## CsYbSe₂ [P6₃/mmc]
r2SCAN+rVV10 results
wavelength of the reflectance dip: 700 nm
minimum reflectance of the dip: 10 %